{"compound": "Ti2NbC2N", "space_group": "I4mm", "system": "neutral C interstitial, 30-atom cell, from the pure elements", "method": "BEEF-vdW", "remark": "doubtful: it includes the strain energy of another functional's geometry", "defect formation energy [eV]": 4.66}
{"compound": "Fe₂Sr₂OSe₂F₂", "space_group": "No. 139", "system": "neutral point defect Feᵢ, simulation box of 36 atoms", "method": "PBEsol", "remark": "doubtful: the cell isn't fully relaxed", "density of states N(E) averaged over approximately EF ± 0.4 eV [states/eV per atom]": 0.494, "degree of spin polarisation around EF [%]": -10.44, "total spin magnetic moment of the cell [Bohr magnetons]": 26.96, "highest spin magnetic moment among all atomic sites [Bohr magnetons]": 3.184}
{"compound": "La3Pt2Ge4", "space_group": "C2/m", "system": "(010) surface, 8.7 Å film", "method": "r²SCAN", "computed E_gap [eV]": 0.00}
{"compound": "TaNb2W2Mo", "space_group": "Cmmm", "method": "r²SCAN+SOC", "density of states N(E) averaged over approximately EF ± 0.2 eV [states/eV per atom]": 0.704}
{"compound": "Sn₂SSe", "space_group": "No. 26", "method": "HSE06@PBE", "computed minimum direct band gap [eV]": 1.377}
{"compound": "Cr₁₆V₅Ti₃", "space_group": "No. 215", "method": "PBEsol", "density of states N(E) averaged over approximately EF ± 0.4 eV [states/eV per atom]": 0.988, "mixing energy relative to TiCr₂ and VCr₂ in the Fd3̄m structure [meV atom⁻¹]": -8.262}
{"compound": "Cd5ZnS4Te2", "space_group": "Pmm2", "method": "MVS", "computed E_gap [eV]": 1.58}
{"compound": "InSiTe₃", "space_group": "No. 162", "system": "point defect Tl_Si, dopant: Tl, 16.7%", "method": "HSE06+D3(BJ)", "computed widest gap in the density of states around EF [eV]": 0.304, "computed highest occupied to lowest unoccupied eigenvalue gap [eV]": 0.000}